DFT results

Hf3SnSe7Te (P3m1, no. 156), ε_biax = +1.6% in the (0001) plane by DFT-LDA (remark: doubtful: the average over energy may be far from the value at the Fermi level itself, and can even change the other way) => density of states within about 0.4 eV of the Fermi level 0.166 states/eV per atom
Hf2Zr6ON (P4/mmm, no. 123), P4/mmm configuration, 33% heteroatomic pairs by DFT (PBEsol) => density of states within about 0.4 eV of the Fermi level 0.803 states/eV per atom, energy relative to the Fm-3m order 4.369 meV/atom
Al5Zn (Pmma) by optPBE-vdW => density of states within about 0.4 eV of the Fermi level 0.391 states/eV per atom
Hf2TaMoS8 (P3m1, no. 156) by hybrid DFT (HSE06) => density of states within about 0.4 eV of the Fermi level 0.234 states/eV per atom
Sn2Si4C3Ge3 (Pmm2, no. 25), ε_biax = -2% in the (010) plane by DFT-LDA => density of states within about 0.4 eV of the Fermi level 0.078 states/eV per atom
NiVO4 (P2/c), -2.25% uniaxial strain along [010] by mBEEF => density of states within about 0.4 eV of the Fermi level 0.236 states/eV per atom, spin polarisation near the Fermi level 91.64 %, largest spin moment on one atom 0.895 μB
TaPd9Ga2 (I4/mmm, no. 139), I4/mmm configuration, 56% heteroatomic pairs by DFT (PBEsol) => density of states within about 0.4 eV of the Fermi level 0.465 states/eV per atom, energy relative to the P4/mmm order 4.902 meV/atom
Ba2PbScTi2O9 (P-3m1, no. 164) by mBEEF => density of states within about 0.4 eV of the Fermi level 0.563 states/eV per atom
Sn4S5Te3 (P3m1, no. 156) by r²SCAN+rVV10 => density of states within about 0.4 eV of the Fermi level 0.244 states/eV per atom
Hf3RhCo4Ir4 (P2/m) by hybrid DFT (HSE06) => density of states within about 0.4 eV of the Fermi level 0.279 states/eV per atom, spin polarisation near the Fermi level -44.83 %, largest spin moment on one atom 2.072 μB
TaSiC2 (P3m1), +1.6% biaxial strain in the (0001) plane by rev-vdW-DF2 => density of states within about 0.4 eV of the Fermi level 0.317 states/eV per atom
Sc2CrPt9 (P4/mmm) by AM05 => density of states within about 0.4 eV of the Fermi level 0.846 states/eV per atom, spin polarisation near the Fermi level 31.70 %, largest spin moment on one atom 2.706 μB
TiRu6Si5 (Cmmm) by HSE03 => density of states within about 0.4 eV of the Fermi level 0.103 states/eV per atom
Ca2Cu2BiSb (P-4m2, no. 115) by BEEF-vdW => density of states within about 0.4 eV of the Fermi level 0.072 states/eV per atom
Y8C2BiPb3 (Amm2, no. 38), ε_biax = +0.8% in the (001) plane by r²SCAN+rVV10 => density of states within about 0.4 eV of the Fermi level 0.429 states/eV per atom
Fe7InAl4 (P-3m1, no. 164) by DFT (r2SCAN) => density of states within about 0.4 eV of the Fermi level 0.605 states/eV per atom, spin polarisation near the Fermi level -51.92 %, largest spin moment on one atom 2.749 μB
Ti2TaNbCo4Al4 (Cm, no. 8), under biaxial strain of +3% in the (001) plane, other dimensions fixed by DFT (r2SCAN) => density of states within about 0.4 eV of the Fermi level 0.741 states/eV per atom, energy relative to the unstrained cell 28.76 meV/atom, mean in-plane stress, positive in tension 10.58 GPa
Ta11NbCr4 (Pm-3m, no. 221), uniaxial strain ∥ [111]: +1% by DFT (PBEsol) => density of states within about 0.4 eV of the Fermi level 1.202 states/eV per atom, energy relative to the unstrained cell 0.571 meV/atom, uniaxial stress, positive in tension 1.249 GPa
Fe3AlSiGe (P4/mmm, no. 123) by MS2 => density of states within about 0.4 eV of the Fermi level 0.444 states/eV per atom
TaV2Rh3Ni6 (C2/m) by HLE17 => density of states within about 0.4 eV of the Fermi level 0.927 states/eV per atom
MgNi2O4 (Fd-3m, no. 227) by DFT (PBEsol) => density of states within about 0.4 eV of the Fermi level 0.524 states/eV per atom, spin polarisation near the Fermi level 90.89 %, largest spin moment on one atom 0.773 μB
V2RuPt (Cmmm, no. 65) by BLYP => density of states within about 0.4 eV of the Fermi level 0.855 states/eV per atom
Ba6NiCu (P-31c, no. 163) by BEEF-vdW => density of states within about 0.4 eV of the Fermi level 1.019 states/eV per atom
ZrSeTe (P2_1/m, no. 11) by rev-vdW-DF2 => density of states within about 0.4 eV of the Fermi level 0.249 states/eV per atom